We ran HSEsol on tetragonal HfScP (P4/nmm) and found that its calculated band gap is 0.00 eV.
We ran rVV10 on C14H14N4Se4 (P-1) and found that its atomic volume is 11.6 Å3/atom.